Computed values

Q: What does PBE give for 2H-SiC?
A: The lattice constant a is 3.091 Å, the lattice constant c is 5.072 Å, the density is 3.174 g/cm³, the mean distance to the nearest neighbour is 1.892 Å and the mean distance from Si to its 4 nearest neighbours is 1.896 Å.
Experimentally, SiC (P63mc) has a = 3.081, c = 5.039 Å (α, wurtzite) and a density of 3.2 g/cm³ (2H wurtzite, single crystal, X-ray density, X-ray diffraction).

Q: What does PBE give for a neutral Ga<sub>i</sub> center in Ga (Cmce) (32-atom cell)?
A: The largest shift of a host atom is 0.329 Å.

Task: estimate the PBE result for a neutral Pd vacancy in L10 PdPt (P4/mmm) (32-atom cell, Pd-rich).
Answer: formation energy 1.0 eV

Q: What does PBEsol give for a Sb<sub>V</sub> center in rutile VO<sub>2</sub> (P4<sub>2</sub>/mnm) (1 in 8)?
A: The density of states within about 0.4 eV of the Fermi level is 0.470 states/eV per atom, the spin polarisation near the Fermi level is 74.07 %, the net spin moment of the cell is 7.963 μB and the largest spin moment on one atom is 0.999 μB.

Q: What does PBEsol give for a (001) slab of cubic SiP<sub>2</sub> (5.7 Å film)?
A: The density of states within about 0.2 eV of the Fermi level is 0.108 states/eV per atom.

Task: estimate the PET-MAD-S 1.6+D3(BJ) (machine-learned potential) result for a sheet of MoSSe (P63mc) (3 layers).
Answer: cleavage energy 0.5 J/m²

Task: estimate the HSEsol result for a (010) slab of γ-CsPbI<sub>3</sub> (9.8 Å film).
Answer: calculated band gap 3.5 eV

Task: estimate the PBE result for a (110) slab of monoclinic CoGe (C2/m) (3.6 Å film).
Answer: work function 4.6 eV